* zincite (zinc(II) oxide), silver dopant on a zinc site (AgZn), charge -1: PBEsol distance from Ag to O (the nearest O) 2.23 Å, distance from Ag to O (the 2nd to 4th nearest O) 2.28 Å